| Compound | Symmetry | System | Theory | Mean r2SCAN linear-response U [eV] | Average metal–ligand intersite Hubbard V from linear response (r2SCAN) [eV] |
|---|---|---|---|---|---|
| SnMnNa₂S₄ | P2/m | element: Mn | r2SCAN+U+V | 5.43 | 0.34 |